Computed values

Crystal  Symmetry  Functional  Remark  Result
orthorhombic Nb5B6(010) deposited on tetragonal Ta2B(101)  -  r²SCAN+rVV10  -  separation work 4.52 J/m2; d_min (film–substrate) 1.87 Å; Φ(Nb5B6) − Φ(Ta2B) 0.139 eV
trigonal Rb2PtC2(10-10) deposited on monoclinic ZrSe3(001)  -  r²SCAN+rVV10  -  separation work 0.554 J/m2; d_min (film–substrate) 3.39 Å; interface dipole potential -3.46 eV
TiB2/ZnTe(110) Schottky junction  -  r2SCAN meta-GGA  -  interface energy E_int 2.20 J/m2
cubic TiN(100) deposited on hexagonal Na3P(0001)  -  r²SCAN+rVV10  -  d_min (film–substrate) 2.43 Å; interface dipole potential 0.783 eV
Fm-3m NbN(100) on P63mc AlN(10-10)  -  r²SCAN+rVV10  this method failed a lab check: work of separation  separation work 1.75 J/m2
rhombohedral RbHoS2(0001)/hexagonal CdS(10-10)  -  r²SCAN+rVV10 with HSE06 band edges  4f levels left out  valence-band offset (RbHoS2 minus CdS) 2.19 eV; conduction-band offset (RbHoS2 minus CdS) 3.16 eV
trigonal CaMg2As2(0001)/cubic SnTe(111)  -  r²SCAN+rVV10 with HSE06 band edges  -  valence-band offset (CaMg2As2 minus SnTe) -0.745 eV; conduction-band offset (CaMg2As2 minus SnTe) 0.843 eV
Hf2KO12P3  #167  r2SCAN meta-GGA  -  volume per atom 14.6 Å³/atom
hexagonal Zr5Al3C(0001) on an orthorhombic Ag2BaSnS4(100) substrate  -  r²SCAN+rVV10 with HSE06 band edges  this method failed a lab check: a barrier's change between two metals on one substrate  electron injection barrier 0.806 eV; hole injection barrier 0.515 eV
Ba3O8Sb2  #166  r2SCAN meta-GGA  -  volume per atom 17.6 Å³/atom
WC-type MoP(10-10) deposited on tetragonal FeGa3(001)  -  r²SCAN+rVV10  -  d_min (film–substrate) 2.08 Å; interface dipole potential 1.35 eV
Eu/SiGe(001) Schottky junction  -  r²SCAN with HSE06 band edges  this method failed a lab check: a barrier's change between two nitrides or other such compounds on Si or Ge  electron injection barrier 0.332 eV; hole injection barrier 0.703 eV